Simulation summary

Task: estimate the GGA-PBE result for the (001) surface of orthorhombic LaInO3 [Pnma] (8.7 Å film).
Answer: mean nearest-neighbour (NN) spacing 2.199 Å, film thickness (nucleus to nucleus) 7.472 Å and minimum interatomic distance 2.129 Å

Q: What does GGA-PBEsol give for the (11$\bar{2}$0) face of Nb$_{2}$CN [No. 156] (4.9 Å film)?
A: The mean nearest-neighbour (NN) spacing is 1.994 Å, the film thickness (nucleus to nucleus) is 3.468 Å and the minimum interatomic distance is 1.979 Å.

Q: What does GGA-PBEsol give for a (001) film of LaC$_{2}$ (lanthanum dicarbide) (about 13 Å thick, with I for the outermost C)?
A: The mean nearest-neighbour (NN) spacing is 2.019 Å, the vertical distance between the top and bottom atoms is 13.03 Å and the distance from a substituted site to the nearest host atom in the film is 2.249 Å.

Q: What does GGA-PBE give for the (100) face of ε-SnAg$_{3}$ [No. 59] (9.8 Å film)?
A: The mean nearest-neighbour (NN) spacing is 2.965 Å, the film thickness (nucleus to nucleus) is 7.422 Å and the minimum interatomic distance is 2.948 Å.

Q: What does GGA-PBE give for a sheet of PbGe$_{3}$Se$_{4}$?
A: The mean nearest-neighbour (NN) spacing is 2.589 Å, the vertical distance between the top and bottom atoms is 2.795 Å, the lattice parameter a is 8.817 Å, the unit-cell parameter b is 16.22 Å, the mean Ge–neighbor distance (3 nearest neighbors) is 2.629 Å and the mean Pb–neighbor distance (3 nearest neighbors) is 2.875 Å.

Q: What does GGA-PBE give for the (100) face of CoFeCaP$_{2}$ [No. 119] (7.6 Å film) (remark: doubtful)?
A: The mean nearest-neighbour (NN) spacing is 2.301 Å, the film thickness (nucleus to nucleus) is 6.254 Å and the minimum interatomic distance is 2.106 Å.

Task: estimate the rev-vdW-DF2 result for a sheet of 2H-tungsten telluride (3 layers).
Answer: mean nearest-neighbour (NN) spacing 2.742 Å, vertical distance between the top and bottom atoms 17.78 Å and average spacing between adjacent layers 7.069 Å

Task: estimate the GGA-PBE result for the (10$\bar{1}$0) face of WN (tungsten mononitride) [No. 186] (10.1 Å film).
Answer: mean nearest-neighbour (NN) spacing 1.998 Å, film thickness (nucleus to nucleus) 8.769 Å and minimum interatomic distance 1.963 Å

Q: What does r²SCAN+D3(BJ) give for a sheet of MoPI [No. 186] (1 layer)?
A: The mean nearest-neighbour (NN) spacing is 2.556 Å, the vertical distance between the top and bottom atoms is 3.408 Å and the lattice parameter a is 3.450 Å.

Task: estimate the PBE+D3(BJ) result for a sheet of TaSnS4 [P2/m] (2 layers).
Answer: mean nearest-neighbour (NN) spacing 2.484 Å, vertical distance between the top and bottom atoms 8.589 Å and average spacing between adjacent layers 5.674 Å

Q: What does GGA-PBE give for the (001) face of beta-iron monoboride [No. 62] (6.0 Å film)?
A: The mean nearest-neighbour (NN) spacing is 1.896 Å, the film thickness (nucleus to nucleus) is 4.919 Å and the minimum interatomic distance is 1.667 Å.

Q: What does GGA-PBE give for the (010) face of Sr2PbO4-type cadmium orthostannate (5.1 Å film)?
A: The mean nearest-neighbour (NN) spacing is 2.106 Å, the film thickness (nucleus to nucleus) is 3.512 Å and the minimum interatomic distance is 2.073 Å.

Q: What does r²SCAN give for the (100) face of ordered Ge$_{0.5}$Si$_{0.5}$O$_{2}$ [No. 65] (6.1 Å film)?
A: The mean nearest-neighbour (NN) spacing is 1.738 Å, the film thickness (nucleus to nucleus) is 5.787 Å and the minimum interatomic distance is 1.657 Å.

Task: estimate the GGA-PBE result for the (100) face of B19 IrMo [No. 51] (8.9 Å film).
Answer: mean nearest-neighbour (NN) spacing 2.628 Å, film thickness (nucleus to nucleus) 6.583 Å and minimum interatomic distance 2.618 Å

Task: estimate the rVV10 result for a sheet of ordered GeS$_{0.5}$Se$_{0.5}$ [No. 11] (4 layers).
Answer: mean nearest-neighbour (NN) spacing 2.515 Å, vertical distance between the top and bottom atoms 19.31 Å and average spacing between adjacent layers 5.536 Å

Task: estimate the GGA-PBEsol result for the (100) face of Co$_{2}$LaB$_{2}$ [No. 139] (7.1 Å film).
Answer: mean nearest-neighbour (NN) spacing 2.111 Å, film thickness (nucleus to nucleus) 5.483 Å and minimum interatomic distance 1.904 Å

Q: What does GGA-PBEsol give for the (110) face of ordered Hf$_{0.5}$Zr$_{0.5}$O$_{2}$ [No. 88] (3.6 Å film)?
A: The mean nearest-neighbour (NN) spacing is 1.981 Å, the film thickness (nucleus to nucleus) is 1.934 Å and the minimum interatomic distance is 1.971 Å.

Q: What does GGA-PBEsol give for the (010) surface of Ga4Al2Sb3As3 [Cm] (12.5 Å film)?
A: The mean nearest-neighbour (NN) spacing is 2.505 Å, the film thickness (nucleus to nucleus) is 11.43 Å and the minimum interatomic distance is 2.436 Å.

Q: What does GGA-PBE give for the (110) face of CuAlTe$_{2}$ (copper aluminum telluride) [No. 122] (4.3 Å film)?
A: The mean nearest-neighbour (NN) spacing is 2.559 Å, the film thickness (nucleus to nucleus) is 3.157 Å and the minimum interatomic distance is 2.515 Å.

Task: estimate the GGA-PBEsol result for the (010) face of ordered Hg$_{0.25}$Zn$_{0.75}$S [No. 8] (9.6 Å film).
Answer: mean nearest-neighbour (NN) spacing 2.310 Å, film thickness (nucleus to nucleus) 8.386 Å and minimum interatomic distance 2.237 Å

Task: estimate the GGA-PBE result for the (10$\bar{1}$0) face of InN (indium(III) nitride) (6.2 Å film).
Answer: mean nearest-neighbour (NN) spacing 2.091 Å, film thickness (nucleus to nucleus) 4.173 Å and minimum interatomic distance 2.066 Å

Task: estimate the DFT-LDA result for a (110) film of Si2N2O (about 14 Å thick, with Sb for the outermost N).
Answer: mean nearest-neighbour (NN) spacing 1.716 Å, vertical distance between the top and bottom atoms 14.62 Å and distance from a substituted site to the nearest host atom in the film 2.535 Å

Task: estimate the r²SCAN result for the (001) face of VTi$_{2}$N$_{3}$ [No. 139] (12.5 Å film).
Answer: mean nearest-neighbour (NN) spacing 2.038 Å, film thickness (nucleus to nucleus) 10.64 Å and minimum interatomic distance 1.942 Å

Task: estimate the r²SCAN result for the (101) face of AgTh$_{2}$ [No. 140] (11.3 Å film).
Answer: mean nearest-neighbour (NN) spacing 3.087 Å, film thickness (nucleus to nucleus) 9.701 Å and minimum interatomic distance 2.885 Å